{"compound": "NiAs (nickel arsenide)", "space_group": "Cmc21, No. 36", "method": "PBE", "density of states within about 0.4 eV of the Fermi energy [states/eV per atom]": 0.540}
{"compound": "δ3-molybdenum mononitride", "system": "ε_[0001] = +1.5%, uniaxial", "method": "MACE-MPA-0 (machine-learned potential)", "remark": "doubtful", "strain energy [meV atom⁻¹]": 4.553, "uniaxial normal stress (compression negative) [GPa]": 10.12}